DFT results

C8H32N4O16P4 (I-4), at 1 GPa by PBEsol+D3 (remark: doubtful) -> hole mass (harmonic mean over directions) 7.888 m_e
GeZr3SnO10 (R3m), at the lattice parameters of HfZr3SnO10 by DFT (PBEsol) -> hole mass (harmonic mean over directions) 1.912 m_e
barium indium oxide BaIn2O4 (P2_1/m), +1.6% biaxial (100) strain at constant perpendicular cell length by r2SCAN meta-GGA (remark: doubtful) -> hole mass (harmonic mean over directions) 1.778 m_e
alpha-tetrathiafulvalene (C6H4S4) by PBEsol+D3(BJ) -> hole mass (harmonic mean over directions) 2.064 m_e